| compound | symmetry | case | functional | remark | result |
|---|---|---|---|---|---|
| InGaZnO4 | P2/m, #10 | iridium replacing gallium (Ir(Ga)), cation-ordered structure, total magnetic moment 0 μB for q = +2 and 1 μB for q = +1 | HISS + one-dimensional multiphonon theory with HSE06 coupling | other routes probably dominate; depends on where the coupling is taken; such values missed their lab check badly, and real capture can be far faster | direct NMP electron capture cross section, 300 K, charge state +2 7.1e-18 cm² |
| 4H-SiC | - | sulfur replacing silicon (S(Si)), Si k-site, spin moment 0 μB at q = 0, 1 μB at q = -1, not the ground-state structure at q = 0 but a metastable one | HISS + one-dimensional multiphonon theory with HSE06 coupling | such values missed their lab check badly, and real capture can be far faster | direct NMP electron capture cross section, 300 K, charge state 0 1.4e-14 cm² |
| baddeleyite-type HfO2 | - | lithium interstitial (Li(i)), total spin moment of 1 μB in the 0 charge state and 0 μB in the -1 charge state | HISS + one-dimensional multiphonon theory with HSE06 coupling | one charge is never the lowest (negative U); near or past the s-wave limit, so it only shows fast capture; such values missed their lab check badly, and real capture can be far faster | direct NMP electron capture cross section, 300 K, charge state 0 3.1e-15 cm² |
| β-Si3N4 | P63/m, #176 | complex of a nitrogen vacancy and a silicon-on-nitrogen antisite defect (V(N)–Si(N)), N sites: CN = 3 to Si, d_avg = 1.73 Å, and CN = 3 to Si, d_avg = 1.74 Å, M = 0 μB (q = +2), 1 μB (q = +1), metastable at q = +2 | DD-r2SCAN + one-dimensional multiphonon theory with HSE06 coupling | from an extrapolated curve; depends on where the coupling is taken; such values missed their lab check badly, and real capture can be far faster | hole capture cross-section σp at 300 K via direct multiphonon emission, defect charge q = +1 before capture 1.3e-20 cm² |
| Si-I | - | substitutional rhenium (Re(Si)), total spin moment of 2 μB in the +1 charge state and 1 μB in the 0 charge state | HSE06 + one-dimensional multiphonon theory | other routes probably dominate; such values missed their lab check badly, and real capture can be far faster | hole capture cross-section σp at 300 K via direct multiphonon emission, defect charge q = 0 before capture 5.1e-21 cm²; hole capture cross-section σp at 150 K via direct multiphonon emission, defect charge q = 0 before capture 8.6e-21 cm²; hole capture cross-section σp at 450 K via direct multiphonon emission, defect charge q = 0 before capture 3.5e-21 cm²; hole capture coefficient Cp at 300 K by direct multiphonon capture, initial charge state 0 7.9e-14 cm³/s; apparent activation energy Eσ for hole capture at charge 0, from the cross-section near 300 K -0.02 eV |
| hexagonal GaN | - | gallium-on-nitrogen antisite defect (Ga(N)), total spin moment of 2 μB in the +2 charge state and 3 μB in the +1 charge state | HSE06 + one-dimensional multiphonon theory | the carrier changes its orbital on the way; other routes probably dominate; depends on where the coupling is taken; such values missed their lab check badly, and real capture can be far faster | direct NMP electron capture cross section, 300 K, charge state +2 6.4e-20 cm²; direct NMP electron capture cross section, 150 K, charge state +2 6.9e-21 cm²; direct NMP electron capture cross section, 450 K, charge state +2 4e-19 cm²; direct multiphonon electron capture coefficient at 300 K for the defect in charge state +2 1.7e-12 cm³/s; apparent activation energy for thermally activated electron capture, from σn(T) near 300 K, capture at charge +2 0.11 eV |
| Ge-I | - | complex of the hydrogen interstitial and the vacancy (H(i)–V(Ge)), total spin moment of 1 μB in the -2 charge state and 0 μB in the -3 charge state | HSE06 + one-dimensional multiphonon theory | less sure for a partly filled level; from an extrapolated curve; other routes probably dominate; such values missed their lab check badly, and real capture can be far faster | direct NMP electron capture cross section, 300 K, charge state -2 1.7e-17 cm²; direct NMP electron capture cross section, 150 K, charge state -2 1.5e-18 cm²; direct NMP electron capture cross section, 450 K, charge state -2 4.4e-17 cm²; direct multiphonon electron capture coefficient at 300 K for the defect in charge state -2 4.3e-10 cm³/s; apparent activation energy for thermally activated electron capture, from σn(T) near 300 K, capture at charge -2 0.07 eV |
| m-ZrO2 | - | lithium replacing zirconium (Li(Zr)), total spin moment of 1 μB in the 0 charge state and 0 μB in the -1 charge state | HSE06 + one-dimensional multiphonon theory | the host also self-traps holes; from an extrapolated curve; near or past the s-wave limit, so it only shows fast capture; such values missed their lab check badly, and real capture can be far faster | hole capture cross-section σp at 300 K via direct multiphonon emission, defect charge q = -1 before capture 8.6e-13 cm²; hole capture cross-section σp at 150 K via direct multiphonon emission, defect charge q = -1 before capture 1.7e-12 cm²; hole capture cross-section σp at 450 K via direct multiphonon emission, defect charge q = -1 before capture 5.5e-13 cm²; hole capture coefficient Cp at 300 K by direct multiphonon capture, initial charge state -1 5.5e-06 cm³/s; apparent activation energy Eσ for hole capture at charge -1, from the cross-section near 300 K -0.03 eV |
| zincblende Si0.5Ge0.5 | F-43m, #216 | rhenium replacing silicon (Re(Si)), ordered-alloy cell, N↑ − N↓ equivalent to 1 μB with defect charge 0 and 0 μB with defect charge -1 | r2SCAN + one-dimensional multiphonon theory with HSE06 coupling | from an extrapolated curve; other routes probably dominate; such values missed their lab check badly, and real capture can be far faster | hole capture cross-section σp at 300 K via direct multiphonon emission, defect charge q = -1 before capture 9.1e-21 cm² |